Calculated properties

| formula | space group | system | theory | remark | total magnetic moment per atom [Bohr magnetons per atom] |
|---|---|---|---|---|---|
| PtRh<sub>2</sub>Cu<sub>3</sub> | P3m1, #156 | lattice parameters set to Ru<sub>3</sub>Rh<sub>2</sub>Pt values | MS2 | - | 0.19 |
| Rh<sub>4</sub>Fe<sub>3</sub>Ge | P4/mmm, #123 | at p = 8 GPa | AM05 | - | 1.46 |
| ErAgS<sub>2</sub> | R-3m, #166 | - | r²SCAN | - | 0.75 |
| AlMn<sub>2</sub>Mo | Fm-3m, #225 | - | vdW-DF2 | - | 0.25 |
| NaFeO3 | R-3c | on the lattice of NaRuO3 | r²SCAN | - | 0.00 |
| AgAuNi10 | C2/m | - | vdW-DF-cx | - | 0.44 |
| Fe5Pb | P-3m1 | - | WC | - | 2.00 |
| wolframite-type nickel tungstate | - | under biaxial strain of +3% in the (100) plane | PBEsol+SOC | not the ground state | 0.33 |